Calculations on orthorhombic K₂BaCaSb₂ (potassium barium calcium antimonide) (Pmc2₁) with DFT-HSE06 yield a theoretical energy band gap of 1.78 eV. Calculations on trigonal SrIr₂O₆ (strontium iridium oxide) (P3̄1m) with DFT-r2SCAN yield a spacing between the uppermost valence band and the next one of like spin of 0.00 eV. Calculations on orthorhombic K₂Se₂S (Cmc2₁) with r2SCAN+rVV10 yield an energy above hull (E_hull) of 32 meV per atom, an atomisation energy per atom of 2.99 eV/atom and a crystallographic density Dx of 3.05 g/cc. Calculations on cubic Fr₂UBr₆ (francium uranium bromide) (Fm3̄m) with r2SCAN+U yield a uranium 6d occupation number per atom of 2.3, a uranium 5f occupation number per atom of 2.8, a U 5f-band center vs. VBM (occupied states) of -0.73 eV, a bromine 4p occupation number per atom of 5.4 and a Br 4p-band center vs. VBM (occupied states) of -1.88 eV. Calculations on cubic Rb₂TlRhBr₆ (rubidium thallium rhodium bromide) (Fm3̄m) with r2SCAN+rVV10 yield a rubidium 4p occupation number per atom of 6.0, a Rb 4p-band center vs. VBM (occupied states) of -10.13 eV, a thallium 6s occupation number per atom of 1.8, a Tl 6s-band center vs. VBM (occupied states) of -3.88 eV, a thallium 6p occupation number per atom of 1.0 and a rhodium 4d occupation number per atom of 7.8. Calculations on rhombohedral Na₃Sc₃CrTe₈ (sodium scandium chromium telluride) (R3̄m) with r2SCAN+rVV10 yield an electric field gradient Vzz at Na of -0.25 ×10²¹ V/m², a quadrupole asymmetry parameter for sodium of 0.19, an absolute value of eQV_zz/h at the sodium nucleus of 0.637 MHz, a highest NQR transition frequency for Na of 0.321 MHz, an electric field gradient Vzz at Sc of -0.83 ×10²¹ V/m² and a quadrupole asymmetry parameter for scandium of 0.74. Calculations on cubic NaSrCmWO₆ (F4̄3m) with DFT-r2SCAN yield an electron DOS mass mde of 5.4 m0, a NC (300 K) of 3.1e+20 cm^-3, a ΔE to next CB (same spin) of 0.03 eV, a hole eff. mass of 2.4 m0, a valence-band density-of-states effective mass of 5.7 m0 and a NV (300 K) of 3.4e+20 cm^-3. With r2SCAN+U, we obtain for trigonal RaFeRuO₆ (radium iron ruthenium oxide) (P312) an absolute value of eQV_zz/h at the ruthenium nucleus of 44.4 MHz, a highest NQR transition frequency for Ru of 13.3 MHz, an electric field gradient Vzz at O of -6.46 ×10²¹ V/m², a quadrupole asymmetry parameter for oxygen of 0.88, an absolute value of eQV_zz/h at the oxygen nucleus of 4.00 MHz and a highest NQR transition frequency for O of 1.08 MHz. With DFT-r2SCAN, we obtain for tetragonal WMnNi₆ intermetallic (P4/mmm) an E_form of -0.11 eV/atom. Calculations on Zr6RuTe2 (P-62m) with DFT-r2SCAN yield a Bader volume averaged over Zr sites of 18.0 Å3, a Bader volume averaged over Ru sites of 26.8 Å3 and a Bader volume averaged over Te sites of 30.2 Å3. With r2SCAN+rVV10, we obtain for orthorhombic Y₄Sb₃S (Cmmm) a spectral reflectance R(λ) at 450 nm of 36 %, a spectral reflectance R(λ) at 550 nm of 36 %, a spectral reflectance R(λ) at 633 nm of 35 % and a spectral reflectance R(λ) at 650 nm of 35 %. Calculations on TlFeBr3 (Pnma) with r2SCAN+U+rVV10 yield a Br 4p-band center vs. VBM (occupied states) of -2.14 eV.